First-principles data

Crystal & Case & Functional & Remark & Result \\
\hline
amorphous Al$_2$O$_3$ surface with an OH density of 7.2 nm⁻² & reaction Mo(cht)(CO)3 → Mo(cht)(CO)2* + CO (Mo(cht)(CO)3 = tricarbonyl(cycloheptatriene)molybdenum), simulation cell cross-section 1.11 nm² & r2SCAN+rVV10 & one patch of a glass that a learned potential made; the slab has a lower form & Mo–O separation at the saddle point for the bond that forms 2.36 angstrom; d$_{TS}$(Mo–C) of the bond cleaved in the reaction 2.70 angstrom; lower bound for the imaginary normal-mode frequency of the first-order saddle point 116 cm^-1; ΔZPE‡ relative to the separated reactants 0.01 eV \\
Cu$_2$O(100) with bridging OH at an areal density of 5.6/nm², standing in for copper's native oxide & reaction Mo(CO)6 → Mo(CO)5* + CO, simulation cell cross-section 1.43 nm² & r2SCAN+rVV10 & - & Mo–O separation at the saddle point for the bond that forms 2.61 angstrom; d$_{TS}$(Mo–C) of the bond cleaved in the reaction 2.62 angstrom; lower bound for the imaginary normal-mode frequency of the first-order saddle point 71 cm^-1; ΔZPE‡ relative to the separated reactants -0.02 eV \\
α-cristobalite SiO2(101) with 4.9 Si-H per nm² & reaction MoOCl4 → MoOCl4* (with its Mo=O added across a bond of the surface's Si, which opens), 1.63 nm² cell & r2SCAN+rVV10 & - & Mo–O separation at the saddle point for the bond that forms 2.16 angstrom; O–Si separation at the saddle point for the bond that forms 1.77 angstrom; d$_{TS}$(O–Si) of the bond cleaved in the reaction 1.98 angstrom; lower bound for the imaginary normal-mode frequency of the first-order saddle point 79 cm^-1 \\